Simulation summary

With DFT (r2SCAN), we obtain for CdZn$_{4}$O$_{5}$ (space group Cmc2$_{1}$) a density ρ of 5.98 g/cm3 and an atomization energy per atom of 3.63 eV per atom.
With DFT (r2SCAN), we obtain for ScZr2C2N (space group P-3m1) (no spin) a formation energy of -1.2 eV per atom.